First-principles data

an isolated pair of neutral Ca and Ag atoms, lowest electronic state found, classical scattering by the repulsive part of the potential, by centre-of-mass energy by scalar-relativistic PBE0 (remark: not checked against measurements) → cross section for momentum transfer at an energy of 100 eV 4.07 Å², cross section for momentum transfer at an energy of 300 eV 2.49 Å², cross section for momentum transfer at an energy of 1000 eV 1.36 Å², cross section for momentum transfer at an energy of 3000 eV 0.682 Å²